{"compound": "Sc3Pd12Zn", "space_group": "P4/mmm", "method": "DFT-r2SCAN", "bare conduction-electron plasma energy Ep [eV]": 4.09, "lowest principal unscreened plasma frequency [eV]": 3.24, "first (lowest) plasmon energy [eV]": 9.14, "opaque-surface solar absorptance α_sol [%]": 43, "daylight transmission at 10 nm thickness [%]": 13, "width of the hyperbolic frequency range [eV]": 0.00}
{"compound": "Sr2AgIn2", "space_group": "C2/m", "method": "DFT-r2SCAN", "bare conduction-electron plasma energy Ep [eV]": 2.69, "lowest principal unscreened plasma frequency [eV]": 1.93, "first (lowest) plasmon energy [eV]": 10.05, "plasmonic quality factor −ε1/ε2 at 633 nm": 0.35, "opaque-surface solar absorptance α_sol [%]": 41, "daylight transmission at 10 nm thickness [%]": 34}
{"compound": "τ-manganese aluminum", "method": "DFT-r2SCAN", "bare conduction-electron plasma energy Ep [eV]": 4.11, "lowest principal unscreened plasma frequency [eV]": 3.27, "first (lowest) plasmon energy [eV]": 17.48, "plasmonic quality factor −ε1/ε2 at 633 nm": 0.01, "opaque-surface solar absorptance α_sol [%]": 44, "daylight transmission at 10 nm thickness [%]": 28}
{"compound": "Hf2ZrIn", "space_group": "I4/mmm", "method": "DFT-r2SCAN", "bare conduction-electron plasma energy Ep [eV]": 3.52, "lowest principal unscreened plasma frequency [eV]": 2.09, "first (lowest) plasmon energy [eV]": 16.05, "opaque-surface solar absorptance α_sol [%]": 42, "daylight transmission at 10 nm thickness [%]": 20, "width of the hyperbolic frequency range [eV]": 0.00}
{"compound": "ZnInGa6", "space_group": "P4/mmm", "method": "DFT-r2SCAN", "bare conduction-electron plasma energy Ep [eV]": 10.34, "lowest principal unscreened plasma frequency [eV]": 9.91, "first (lowest) plasmon energy [eV]": 13.19, "plasmonic quality factor −ε1/ε2 at 633 nm": 3.1, "opaque-surface solar absorptance α_sol [%]": 8, "daylight transmission at 10 nm thickness [%]": 9}
{"compound": "scandium monotelluride", "space_group": "Fm-3m", "method": "r2SCAN+rVV10", "bare conduction-electron plasma energy Ep [eV]": 5.18, "first (lowest) plasmon energy [eV]": 16.66, "plasmonic quality factor −ε1/ε2 at 633 nm": 0.20, "opaque-surface solar absorptance α_sol [%]": 50, "daylight transmission at 10 nm thickness [%]": 79, "⟨ε2^inter⟩ (800–2500 nm)": 5.3}
{"compound": "BaMg2Ga", "space_group": "P4/nmm", "method": "DFT-r2SCAN", "bare conduction-electron plasma energy Ep [eV]": 3.26, "lowest principal unscreened plasma frequency [eV]": 2.36, "first (lowest) plasmon energy [eV]": 10.18, "plasmonic quality factor −ε1/ε2 at 633 nm": 0.37, "opaque-surface solar absorptance α_sol [%]": 38, "daylight transmission at 10 nm thickness [%]": 27}
{"compound": "Sc5MgAu6", "space_group": "Immm", "method": "DFT-r2SCAN", "bare conduction-electron plasma energy Ep [eV]": 4.69, "lowest principal unscreened plasma frequency [eV]": 4.03, "first (lowest) plasmon energy [eV]": 11.92, "plasmonic quality factor −ε1/ε2 at 633 nm": 0.61, "opaque-surface solar absorptance α_sol [%]": 38, "daylight transmission at 10 nm thickness [%]": 54}
{"compound": "Co2IrPt", "space_group": "R-3m", "method": "DFT-r2SCAN", "bare conduction-electron plasma energy Ep [eV]": 6.55, "lowest principal unscreened plasma frequency [eV]": 4.61, "plasmonic quality factor −ε1/ε2 at 633 nm": 0.45, "opaque-surface solar absorptance α_sol [%]": 28, "daylight transmission at 10 nm thickness [%]": 15, "width of the hyperbolic frequency range [eV]": 0.00}
{"compound": "SrPdP", "space_group": "I41md", "method": "DFT-r2SCAN", "bare conduction-electron plasma energy Ep [eV]": 3.87, "lowest principal unscreened plasma frequency [eV]": 3.51, "first (lowest) plasmon energy [eV]": 13.84, "opaque-surface solar absorptance α_sol [%]": 54, "daylight transmission at 10 nm thickness [%]": 42, "width of the hyperbolic frequency range [eV]": 0.00}
{"compound": "BaMg2PtSi", "space_group": "I4mm", "method": "DFT-r2SCAN", "bare conduction-electron plasma energy Ep [eV]": 3.93, "lowest principal unscreened plasma frequency [eV]": 2.91, "first (lowest) plasmon energy [eV]": 11.13, "plasmonic quality factor −ε1/ε2 at 633 nm": 0.09, "opaque-surface solar absorptance α_sol [%]": 46, "daylight transmission at 10 nm thickness [%]": 25}
{"compound": "YCoGe3", "space_group": "I4mm", "method": "DFT-r2SCAN", "bare conduction-electron plasma energy Ep [eV]": 3.56, "first (lowest) plasmon energy [eV]": 16.64, "opaque-surface solar absorptance α_sol [%]": 42, "daylight transmission at 10 nm thickness [%]": 16, "width of the hyperbolic frequency range [eV]": 0.00, "⟨ε2^inter⟩ (800–2500 nm)": 34}